First-principles data

SiH$_3$–H bond-breaking step SiH$_4$* → SiH$_3$* + H* on Si-terminated NbSi$_2$(10$\bar{1}$2) with 7.8 CH$_3$ nm⁻² preadsorbed, 1.53 nm² cell / RPBE//rev-vdW-DF2 (remark: the surface itself rearranges; the layer rearranges into a higher form than its reference, and a lower one may exist; may include a further rebuilding of the surface; the reactant is unbound in this method, so this means little) / activation barrier from the adsorbed reactant: 0.02 eV
the reaction MoCl4* → MoCl3* + Cl* on Mo(110) precovered with 10.7 NH per nm², 1.12 nm² cell / RPBE//rev-vdW-DF2 (remark: an adsorbed state may be short-lived) / activation barrier from the adsorbed reactant: 0.03 eV
elementary step CH$_3$CCH* + * → CH$_3$CC* + H* on Ni$_2$Al$_3$(10$\bar{1}$1) with Al termination / optB88-vdW//rev-vdW-DF2 (remark: the same calculation in rev-vdW-DF2 missed its lab check) / activation barrier from the adsorbed reactant: 1.46 eV / energy of the transition state relative to the gas-phase reactant: -1.26 eV
the reaction CCHCHCHO* → CHCHCHC* + O* on Pt(111) / RPBE//rev-vdW-DF2 / activation barrier from the adsorbed reactant: 1.62 eV
step HCOOH* → CHOH* + O* on hfac-precovered Ir(211) (1.6 hfac/nm²), 1.82 nm² cell, hfac: hexafluoroacetylacetonate / r2SCAN+rVV10//rev-vdW-DF2 (remark: the same calculation in rev-vdW-DF2 missed its lab check on clean surfaces' barriers) / activation barrier from the adsorbed reactant: 1.01 eV / reverse activation barrier from the separately adsorbed products: 1.11 eV
reaction Rh(acac)(cod)* → Rh(acac)* + cod* on Rh(111) precovered with 5.1 H per nm², 1.57 nm² cell, acac: acetylacetonate, cod: 1,5-cyclooctadiene / r2SCAN+rVV10//rev-vdW-DF2 (remark: the same calculation in rev-vdW-DF2 missed its lab check on clean surfaces' barriers; only an estimate, as no saddle converged; the slab's lower magnetic state isn't used) / activation barrier from the adsorbed reactant: 2.22 eV
reaction Cu(dmap)2* → Cu(CH3N(CH3)CH2C(CH3)O)(dmap)* + H* on Al-terminated θ-CuAl2(001), dmap: 1-dimethylamino-2-propoxide / optB88-vdW//rev-vdW-DF2 (remark: the same calculation in rev-vdW-DF2 missed its lab check; a bond is so stretched that an adsorbate may be little more than its pieces; the barrier may be too low, as DFT didn't follow the whole path; the barrier may be far too high, as the path may not begin at the reactant's lowest pose) / activation barrier from the adsorbed reactant: 1.43 eV
SiH(CH$_3$)$_3$* dissociation to SiH(CH$_3$)$_2$* + CH$_3$* on Ru(0001) with 2.5 acac/nm² preadsorbed, 1.59 nm² cell, acac: acetylacetonate / r2SCAN+rVV10//rev-vdW-DF2 (remark: the same calculation in rev-vdW-DF2 missed its lab check on clean surfaces' barriers; the saddle has no imaginary mode on a rigid slab; DFT didn't follow the whole path; an earlier saddle may be higher) / activation barrier from the adsorbed reactant: 0.49 eV
reaction Hf(N(CH3)2)3(NH)* → Hf(N(CH3)2)2(NH)* + N(CH3)2* on Hf/N-terminated HfN(100) / RPBE//rev-vdW-DF2 / activation barrier from the adsorbed reactant: 0.95 eV
the reaction Al(CH3)2Cl* → Al(CH3)2* + Cl* on Al/Rh-terminated RhAl(110) precovered with 3.0 PF3 per nm², 1.01 nm² cell / RPBE//rev-vdW-DF2 (remark: the saddle has no imaginary mode on a rigid slab; the reactant is unbound in this method, so this means little) / activation barrier from the adsorbed reactant: 0.13 eV
reaction Co(iPr-amd)2* → Co(CH3CH(CH3)NC(CH3)NC(CH3)CH3)(iPr-amd)* + H* on Co/Si-terminated CoSi(100) precovered with 3.8 I per nm², 1.56 nm² cell, iPr-amd: N,N'-diisopropylacetamidinate / optB88-vdW//rev-vdW-DF2 (remark: the same calculation in rev-vdW-DF2 missed its lab check on clean surfaces' barriers; the program warned about an electronic state; the search may have missed a lower arrangement of the layer) / activation barrier from the adsorbed reactant: 0.80 eV
reaction H2* → 2 H* on Si-terminated PtSi(011) (axes b < a < c) precovered with 11.4 F per nm², 1.58 nm² cell / optB88-vdW//rev-vdW-DF2 (remark: the same calculation in rev-vdW-DF2 missed its lab check on clean surfaces' barriers; the surface itself rearranges; the layer rearranges into a lower form than its reference; an adsorbed state may be short-lived; the layer has a lower arrangement that the search missed; counts from the reactant's rearranged layer; the search may have missed a lower arrangement of the layer; may include a further rebuilding of the surface; the layer is metastable) / activation barrier from the adsorbed reactant: 1.56 eV
dissociation of adsorbed Al(CH$_3$CH(CH$_2$)CH$_3$)2F into adsorbed Al(CH$_3$CH(CH$_2$)CH$_3$)2 and adsorbed F on Al-terminated D0₂₃-ZrAl$_3$(110) / RPBE//rev-vdW-DF2 / activation barrier from the adsorbed reactant: 0.34 eV / energy of the transition state relative to the gas-phase reactant: -0.07 eV
ring-opening step cyclo[CCHCHCHCHCH]* → CHCHCHCHCHC* on Al/Ru-terminated RuAl(110) / r2SCAN+rVV10//rev-vdW-DF2 (remark: the same calculation in rev-vdW-DF2 missed its lab check; the slab's lower magnetic state isn't used) / activation barrier from the adsorbed reactant: 0.48 eV
the reaction Ni(iPr-amd)2* → Ni(iPr-amd)* + iPr-amd* on Ni/Si-terminated NiSi(111) precovered with 2.6 Si per nm², 1.54 nm² cell, iPr-amd: N,N'-diisopropylacetamidinate / optB88-vdW//rev-vdW-DF2 (remark: the same calculation in rev-vdW-DF2 missed its lab check on clean surfaces' barriers; the surface itself rearranges; the layer rearranges into a higher form than its reference, and a lower one may exist; the path may rise further; only an estimate, as no saddle converged) / activation barrier from the adsorbed reactant: 1.54 eV
reaction Hf(cyclo[C(CH2)CHCHCHCH])* → Hf* + cyclo[C(CH2)CHCHCHCH]* on Si-terminated HfSi(210) (axes b < c < a) / optB88-vdW//rev-vdW-DF2 (remark: the same calculation in rev-vdW-DF2 missed its lab check) / activation barrier from the adsorbed reactant: 2.70 eV
reaction Ni(CH2CHCH2)(Cp)* → Ni(CH2CCH2)(Cp)* + H* on Ni-terminated δ-Ni2Si(100) (axes b < a < c) precovered with 3.8 Cl per nm², 1.05 nm² cell / r2SCAN+rVV10//rev-vdW-DF2 (remark: the same calculation in rev-vdW-DF2 missed its lab check on clean surfaces' barriers; the layer rearranges into a higher form than its reference, and a lower one may exist) / activation barrier from the adsorbed reactant: 1.43 eV / energy of the transition state relative to the gas-phase reactant: -1.30 eV / energy of the transition state less that on the clean surface, both relative to the gas: 0.74 eV
dissociation of adsorbed Co(CO)$_3$(NO) into adsorbed Co(CO)$_3$ and NO on the Al/Co-terminated CoAl(110) surface bearing 4.4 CH$_3$ per nm², 0.91 nm² cell / rev-vdW-DF2 (remark: this method missed its lab check on clean surfaces' barriers; the layer rearranges into a higher form than its reference, and a lower one may exist; the barrier may be too high, as the path starts above the reactants' lowest state; the saddle has no imaginary mode on a rigid slab) / activation barrier from the adsorbed reactant: 0.69 eV
the reaction Ta(CH3)2* → Ta(CH2)(CH3)* + H* on N-terminated ε-TaN(10-11) / r2SCAN+rVV10//rev-vdW-DF2 (remark: the same calculation in rev-vdW-DF2 missed its lab check) / activation barrier from the adsorbed reactant: 0.47 eV
CH$_3$CHCH$_3$(ads) → CH$_3$CCH$_3$(ads) + H(ads) on Al/Cu-terminated η2-CuAl(001) in the b < c < a axis setting / optB88-vdW//rev-vdW-DF2 (remark: the same calculation in rev-vdW-DF2 missed its lab check) / activation barrier from the adsorbed reactant: 1.52 eV
the reaction Mo(NH3)(CO)5* → Mo(NH2)(CO)5* + H* on Mo/N-terminated β-Mo2N(001) / RPBE//rev-vdW-DF2 (remark: only an estimate, as no saddle converged) / activation barrier from the adsorbed reactant: 2.13 eV
surface reaction Ni(CH$_3$NC(CH$_3$)NCH$_2$)(ads) → Ni(ads) + CH$_3$NC(CH$_3$)NCH$_2$(ads) on NiAl(100) (Al termination) / rev-vdW-DF2 (remark: this method missed its lab check; the saddle has no imaginary mode on a rigid slab; an earlier saddle may be higher) / activation barrier from the adsorbed reactant: 0.83 eV
SiI$_2$(CH$_3$)$_2$* dissociation into SiI$_2$CH$_3$* and CH$_3$* on Cu(111) / RPBE//rev-vdW-DF2 (remark: the path may rise further; only an estimate, as no saddle converged; further bonds break past the saddle; the reactant is unbound in this method, so this means little; the top lies below the separated reactants or products) / activation barrier from the adsorbed reactant: 0.65 eV